Crystal  Symmetry  Theory  Remark  Result
Mg2HgZn2Se5  I-4m2  r²SCAN with spin–orbit coupling  -  intrinsic carrier concentration at 900 K 7.8e+15 per cm³
Ag$_2$SnTeS$_2$  Cmc2$_1$, #36  r²SCAN with spin–orbit coupling  The undoped crystal's own electrons and holes change the coefficient by 10 μV/K or more up to 10¹⁸ per cm³ at 600 K and up to 10¹⁹ at 900 K, and the second set's often at heavier doping and lower temperature too. Those values, of which some even have their sign reversed, hang on the gap, and on giving electrons and holes the same relaxation time. r2SCAN usually makes a gap too narrow. HSE06 gives these bands a gap of 1.06 eV  intrinsic carrier concentration at room temperature 2.1e+14 per cm³; intrinsic carrier concentration at 600 K 1.2e+17 per cm³; intrinsic carrier concentration at 900 K 1.5e+18 per cm³
ordered CuIn$_{0.75}$Al$_{0.25}$Se$_2$  P1, #1  HSE06 with spin–orbit coupling  -  intrinsic carrier concentration at 600 K 9e+14 per cm³; intrinsic carrier concentration at 900 K 5.1e+16 per cm³
rock-salt SnTe  -  HSE06 with spin–orbit coupling  -  intrinsic carrier concentration at room temperature 4e+17 per cm³; intrinsic carrier concentration at 600 K 3.5e+18 per cm³; intrinsic carrier concentration at 900 K 1.3e+19 per cm³
K$_2$AuBi  Cmcm, #63  HSE06 with spin–orbit coupling  -  intrinsic carrier concentration at 900 K 5.8e+16 per cm³
HfZrTiPd$_4$As$_4$  Pm, #6  HSE06 with spin–orbit coupling  -  intrinsic carrier concentration at room temperature 1.5e+20 per cm³; intrinsic carrier concentration at 600 K 2e+20 per cm³; intrinsic carrier concentration at 900 K 2.9e+20 per cm³
Ho$_3$AlC  Pm-3m, #221  r²SCAN with spin–orbit coupling  The undoped crystal's own electrons and holes change the coefficient by 10 μV/K or more up to 10²⁰ per cm³ at 300 K, up to 10²¹ at 600 K and up to 10²¹ at 900 K, and the second set's often at heavier doping and lower temperature too. Those values, of which some even have their sign reversed, hang on the overlap, and on giving electrons and holes the same relaxation time. r2SCAN can close a real gap. In the DFT code and without spin-orbit coupling, HSE06 gives these bands no gap  intrinsic carrier concentration at room temperature 1e+20 per cm³; intrinsic carrier concentration at 600 K 1.9e+20 per cm³; intrinsic carrier concentration at 900 K 3.4e+20 per cm³
BaGaSnH  P3m1, #156  HSE06 with spin–orbit coupling  -  intrinsic carrier concentration at 600 K 1.4e+16 per cm³; intrinsic carrier concentration at 900 K 3.6e+17 per cm³
DyCuW$_2$O$_8$  P-1, #2  r²SCAN with spin–orbit coupling  The undoped crystal's own electrons and holes change the coefficient by 10 μV/K or more up to 10¹⁸ per cm³ at 900 K, and the second set's often at heavier doping and lower temperature too. Those values hang on the gap, and on giving electrons and holes the same relaxation time. r2SCAN usually makes a gap too narrow. In the DFT code and without spin-orbit coupling, HSE06 gives these bands a gap of 2.37 eV  intrinsic carrier concentration at 600 K 2.1e+15 per cm³; intrinsic carrier concentration at 900 K 2.7e+17 per cm³
La$_2$Ag$_2$O$_2$TeSe  P4mm, #99  r²SCAN with spin–orbit coupling  -  intrinsic carrier concentration at 900 K 5e+15 per cm³
pyrite-type RuTe$_2$  -  r²SCAN with spin–orbit coupling  The undoped crystal's own electrons and holes change the coefficient by 10 μV/K or more up to 10¹⁸ per cm³ at 300 K, up to 10²⁰ at 600 K and up to 10²¹ at 900 K, and the second set's often at heavier doping and lower temperature too. Those values, of which some even have their sign reversed, hang on the gap, and on giving electrons and holes the same relaxation time. r2SCAN usually makes a gap too narrow. HSE06 gives these bands a gap of 0.72 eV  intrinsic carrier concentration at room temperature 2.3e+17 per cm³; intrinsic carrier concentration at 600 K 9.8e+18 per cm³; intrinsic carrier concentration at 900 K 4e+19 per cm³
Sc$_2$Mo$_3$Si$_4$  Pnma, #62  HSE06 with spin–orbit coupling  -  intrinsic carrier concentration at room temperature 9.1e+19 per cm³; intrinsic carrier concentration at 600 K 2.7e+20 per cm³; intrinsic carrier concentration at 900 K 5.2e+20 per cm³
Zn$_2$Pt$_3$O$_8$  C2/m, #12  r²SCAN with spin–orbit coupling  -  intrinsic carrier concentration at 900 K 3.6e+16 per cm³
Cd4ZnS5  R3m  r²SCAN with spin–orbit coupling  -  intrinsic carrier concentration at 900 K 1.8e+15 per cm³
Sr$_2$BiGaO$_6$  I4/m, #87  r²SCAN with spin–orbit coupling  The undoped crystal's own electrons and holes change the coefficient by 10 μV/K or more up to 10¹⁹ per cm³ at 900 K, and the second set's often at heavier doping and lower temperature too. Those values hang on the gap, and on giving electrons and holes the same relaxation time. r2SCAN usually makes a gap too narrow. HSE06 gives these bands a gap of 1.80 eV  intrinsic carrier concentration at 600 K 8.1e+15 per cm³; intrinsic carrier concentration at 900 K 3.9e+17 per cm³
Cd$_2$ZnTe$_2$Se  Cmc2$_1$, #36  r²SCAN with spin–orbit coupling  -  intrinsic carrier concentration at 600 K 1.3e+14 per cm³; intrinsic carrier concentration at 900 K 1.2e+16 per cm³
TmP5  P21/m  r²SCAN with spin–orbit coupling  The undoped crystal's own electrons and holes change the coefficient by 10 μV/K or more up to 10¹⁹ per cm³ at 600 K and up to 10²⁰ at 900 K, and the second set's often at heavier doping and lower temperature too. Those values, of which some even have their sign reversed, hang on the gap, and on giving electrons and holes the same relaxation time. r2SCAN usually makes a gap too narrow. In the DFT code and without spin-orbit coupling, HSE06 gives these bands a gap of 0.69 eV  intrinsic carrier concentration at room temperature 2.8e+16 per cm³; intrinsic carrier concentration at 600 K 1.9e+18 per cm³; intrinsic carrier concentration at 900 K 1.1e+19 per cm³
Ag3Hg2In3Te8  P-4  r²SCAN with spin–orbit coupling  The undoped crystal's own electrons and holes change the coefficient by 10 μV/K or more up to 10¹⁸ per cm³ at 300 K, up to 10¹⁹ at 600 K and up to 10¹⁹ at 900 K, and the second set's often at heavier doping and lower temperature too. Those values, of which some even have their sign reversed, hang on the gap, and on giving electrons and holes the same relaxation time. r2SCAN usually makes a gap too narrow. HSE06 gives these bands a gap of 0.48 eV  intrinsic carrier concentration at room temperature 1.2e+17 per cm³; intrinsic carrier concentration at 600 K 1.2e+18 per cm³; intrinsic carrier concentration at 900 K 4e+18 per cm³
Sr2CuGaO3S  P4/nmm  r²SCAN with spin–orbit coupling  The undoped crystal's own electrons and holes change the coefficient by 10 μV/K or more up to 10¹⁸ per cm³ at 900 K, and the second set's often at heavier doping and lower temperature too. Those values hang on the gap, and on giving electrons and holes the same relaxation time. r2SCAN usually makes a gap too narrow. HSE06 gives these bands a gap of 2.05 eV  intrinsic carrier concentration at 600 K 6.9e+14 per cm³; intrinsic carrier concentration at 900 K 5.7e+16 per cm³
RbAu$_3$Se$_2$  P-3m1, #164  HSE06 with spin–orbit coupling  -  intrinsic carrier concentration at 900 K 1.2e+15 per cm³
LaRh3Si2  P6/mmm  r²SCAN with spin–orbit coupling  The undoped crystal's own electrons and holes change the coefficient by 10 μV/K or more up to 10²¹ per cm³ at 300 K, up to 10²¹ at 600 K and up to 10²¹ at 900 K, and the second set's often at heavier doping and lower temperature too. Those values, of which some even have their sign reversed, hang on the overlap, and on giving electrons and holes the same relaxation time  intrinsic carrier concentration at room temperature 8.1e+21 per cm³; intrinsic carrier concentration at 600 K 8.1e+21 per cm³; intrinsic carrier concentration at 900 K 8.2e+21 per cm³
Ca3In2As4  Pnnm  HSE06 with spin–orbit coupling  -  intrinsic carrier concentration at 600 K 2.4e+15 per cm³; intrinsic carrier concentration at 900 K 9.5e+16 per cm³
Cs$_2$PSe$_5$  P-1, #2  r²SCAN with spin–orbit coupling  -  intrinsic carrier concentration at 900 K 1.1e+16 per cm³
CuGeSiP$_3$  Cm, #8  HSE06 with spin–orbit coupling  -  intrinsic carrier concentration at room temperature 1.5e+16 per cm³; intrinsic carrier concentration at 600 K 1.7e+18 per cm³; intrinsic carrier concentration at 900 K 1.1e+19 per cm³